First-principles data

CoPd4NiSn2 in Amm2, orthorhombic; MACE-MPA-0 (machine-learned potential); arithmetic mean of the Voigt and Reuss shear moduli: 40.75 GPa; Hill-averaged Young's modulus: 111.4 GPa; polycrystalline Poisson's ratio ν (Hill average): 0.367; polycrystalline longitudinal sound velocity: 4.297 km s⁻¹; shear sound speed (polycrystalline): 1.971 km s⁻¹; θD^el: 265.5 K
C13H12N2O2 in P-1, +1.6% biaxial strain in the (001) plane; rVV10; E_strained − E_unstrained: 0.173 meV per atom; avg. in-plane stress (+ = tension): 0.198 GPa
KCaSbBr2Cl4 in C2, monoclinic; DFT (PBEsol); bulk modulus K: 13 GPa
half-Heusler HfPtPb; GLLB-SC; theoretical smallest direct gap: 1.096 eV
CoPtNi in P3m1, +3% biaxial strain in the (11-20) plane; WC; electronic density of states near the Fermi level (within about 0.2 eV): 1.221 states/eV per atom; ⟨vF⟩: 3.166 10⁵ m/s; spin polarization near EF: -70.42 %; highest spin moment of any atom: 1.889 μ_B
In3AlN2As2 in Pmm2, on the lattice of In3AlN2P2; r2SCAN meta-GGA; mean nearest-neighbor separation: 2.180 angstrom; mean distance between the arsenic site and the 4 closest atoms: 2.481 angstrom
NaReF6 in Fm-3m, cubic; DFT-LDA; spin polarization near EF: 100 %; highest spin moment of any atom: 1.483 μ_B
Re3Ge in I4/mmm, tetragonal; DFT (PBEsol); formation energy: 0.36 eV atom⁻¹
Fe9CoPt2 in C2/m, monoclinic, (001) biaxial strain, ε∥ = +4.5%, ε⊥ = 0; DFT (PBEsol); electronic density of states near the Fermi level (within about 0.4 eV): 0.838 states/eV per atom; spin polarization near EF: -58.90 %; highest spin moment of any atom: 2.841 μ_B; E_strained − E_unstrained: 62.72 meV per atom; avg. in-plane stress (+ = tension): 16.65 GPa
Sr3Y2MoO9 in P-3m1, trigonal; PET-OMat-S (machine-learned potential); mean atomic volume: 15.2 Å^3/atom
SrIrIn in Pnma, orthorhombic; DFT (PBEsol); bulk modulus K: 81 GPa
Sr3MnN3 in Cmcm, orthorhombic; N12; theoretical energy gap: 0.00 eV
cubic Ag2MoO4; AM05 (remark: doubtful: it includes the strain energy of another functional's geometry); formation energy: -1.14 eV atom⁻¹ [experiment: formation enthalpy = -840.6 kJ/mol (298.15 K)]
VFeCoAg in Pmmm, orthorhombic; PET-OMat-S (machine-learned potential); mean atomic volume: 13.1 Å^3/atom
La2CdZnAs2O2 in P-4m2, tetragonal; BEEF-vdW (remark: without LO-TO splitting); top zone-centre optical mode: 387 1/cm
CuWS4 in P2/c, monoclinic, under 2 GPa; HSE06 hybrid DFT; mean atomic volume: 18.2 Å^3/atom